According to r2SCAN+U, CuCm<sub>2</sub>O<sub>4</sub> [I4/mmm] has a main component V<sub>zz</sub> of the EFG tensor at Cu of -4.04 ×10²¹ V/m², a Cu-site field-gradient asymmetry parameter of 0.01, a magnitude of the Cu quadrupole coupling constant of 21.5 MHz and a highest pure quadrupole resonance frequency of copper of 10.7 MHz.
At the r2SCAN level, Pt9 Sb2 Y1 [P4/mmm] shows an average volume per atom of 17 A^3/atom.
According to r2SCAN+rVV10, Sb3 Sr4 [I-43d] has a volume-specific absorption cross-section σ<sub>abs</sub>/V of a small sphere in H₂O (400–700 nm) of 8.0 μm²/μm³ and a volume-specific absorption cross-section σ<sub>abs</sub>/V of a small sphere in H₂O (700–1350 nm) of 9.9 μm²/μm³.
At the r2SCAN level, V12RuSi3 [Pmmm] shows a ρλ figure of merit along the worst transport axis of 22.0 ×10⁻¹⁶ Ω m².
At the r2SCAN level, Ti4Ni3Pd2 [C2/m] shows a volume scaling exponent of the magnetic moment of 0.68 and a bulk modulus of 169 GPa.
At the r2SCAN+U+rVV10 level, ammineite (Cu(NH<sub>3</sub>)<sub>2</sub>Cl<sub>2</sub>) shows a minimum nitrogen–hydrogen bond distance d<sub>min</sub> of 1.02 Å, a minimum copper–nitrogen bond distance d<sub>min</sub> of 1.97 Å and a minimum copper–chlorine bond distance d<sub>min</sub> of 2.37 Å.
At the r2SCAN level, Al1 Sc2 Ti1 [P4/mmm] shows a formation energy of -0.2 eV atom⁻¹.
At the r2SCAN level, C3 Sc2 W4 Zn3 [C2/c] shows a main component V<sub>zz</sub> of the EFG tensor at Sc of 3.87 ×10²¹ V/m², a Sc-site field-gradient asymmetry parameter of 0.37, a magnitude of the Sc quadrupole coupling constant of 20.6 MHz and a highest pure quadrupole resonance frequency of scandium of 4.35 MHz.
According to r2SCAN+rVV10, Cr1 S6 Ta2 [C2/m] has a CB effective mass m<sub>n</sub>* within the layers of 0.83 m₀, an electron density-of-states effective mass of 3.7 m₀, an effective DOS N<sub>c</sub> (T = 300 K) of 1.8e+20 cm^-3, an E(next same-spin CB) − E(lowest CB) of 0.25 eV, a hole mass of 0.38 m₀ and an in-plane m<sub>h</sub>* of 0.26 m₀.
According to r2SCAN, In1 Mg1 Sr3 [Cmcm] has a mean Bader effective charge Q<sub>B</sub> of Sr of 1.09 e, a mean Bader effective charge Q<sub>B</sub> of Mg of -1.13 e and a mean Bader effective charge Q<sub>B</sub> of In of -2.15 e.
According to r2SCAN+U+rVV10, Cl6 Mn1 Rb1 Se1 [P1] has a N<sub>v</sub> at 300 K of 3.9e+20 cm^-3, an energy offset ΔE to the next same-spin valence band of 1.05 eV and an E<sub>VBM</sub> − E<sub>VBM</sub>(opposite spin) of 0.10 eV.
According to r2SCAN, Ti4Ru5Sn [P4/mmm] has an occupation n_3d per Ti atom of 2.7, a centroid of the occupied Ti 3d PDOS (E<sub>F</sub> = 0) of -2.77 eV, an occupation n_4d per Ru atom of 7.4, a centroid of the occupied Ru 4d PDOS (E<sub>F</sub> = 0) of -2.99 eV, an occupation n_5s per Sn atom of 1.2 and a centroid of the occupied Sn 5s PDOS (E<sub>F</sub> = 0) of -9.31 eV.